Simulation summary

* S-for-Al substitution at the (211) twin boundary in θ-CuAl₂, solute at the Al site with the most free volume, 1 atom per 0.74 nm²: r2SCAN (remark: not checked against measurements; the solute relaxes over 1 Å off that site) segregation energy relative to a substitutional site in bulk CuAl₂ (negative = favorable segregation) -0.17 eV